{"compound": "Ni₅Si₃", "space_group": "Cmmm", "method": "PET-OMat-S (machine-learned potential)", "formation energy [eV per atom]": -0.48}
{"compound": "Na₂LaScTe₄", "space_group": "P2/m", "method": "mBEEF", "volume [Å³ per atom]": 31.9}